First-principles data

Q: What does DFT (LDA) give for CdSn2S3 (space group Imm2) (remark: doubtful)?
A: The volume per atom is 22 A^3/atom.

Q: What does HISS give for orthorhombic HgP₂ (space group Pna2₁)?
A: The computed energy band gap is 2.2 eV.